First-principles data

[DFT (LDA)] cubic LiScPtSn in F-43m: V/N = 16.3 Å³/atom
[r2SCAN+SOC] α-ZrSi in Pnma: E_f = -0.99 eV atom⁻¹ [experiment: formation enthalpy -37 kcal/mol (FeB type, 298 K)]
[DFT (PBEsol)] monoclinic Na₂ZnSnSTe₃ in Cm (remark: without LO-TO splitting): maximum zone-center phonon frequency (no LO-TO splitting) = 297 cm^-1
[DFT (PBEsol)] tetragonal LaScTe in P4/nmm: E_f = -1.01 eV atom⁻¹